DFT results

Within PBEsol, FrSe2Y (space group R-3m) (+1.6% axial strain in the [11-20] direction) is found to have a cell volume per atom of 32.2 Å³/atom.
Within HSE06, O6Sb2Sn (space group C2/c) is found to have a cell volume per atom of 12.8 Å³/atom.
Within rVV10, Cu2TeI3Br3 (space group P1) is found to have a cell volume per atom of 32.2 Å³/atom.
Within LDA, Sc2Co3Ga (space group R-3m) (at 10 GPa) is found to have a cell volume per atom of 12.5 Å³/atom.
Within PET-MAD-S 1.6+D3(BJ) (machine-learned potential), Br2HLa (space group R3m) is found to have a cell volume per atom of 25.5 Å³/atom.
Mo3TiC2Ge2 (space group P3m1) was studied in r²SCAN, where its cell volume per atom equals 13.3 Å³/atom.
Within r²SCAN, As2AuBi2Hg (space group Pm) is found to have a cell volume per atom of 25.9 Å³/atom.
Ca2Mg3Pd2 (space group C2/m) was studied in PBEsol, where its cell volume per atom equals 22.3 Å³/atom.
HfN2Zn (space group P3m1) was studied in AM05, where its cell volume per atom equals 11.8 Å³/atom.
Within rSCAN, Bi2LaLi2Na (space group P-3m1) is found to have a cell volume per atom of 26.2 Å³/atom.
Within vdW-DF-cx, ordered Hf0.5Zr1.5Pd (space group P4mm) is found to have a cell volume per atom of 19.3 Å³/atom.
Within AM05, Cd2Ag3 (space group Immm) (-4.5% uniaxial strain along [001]) is found to have a cell volume per atom of 17.6 Å³/atom.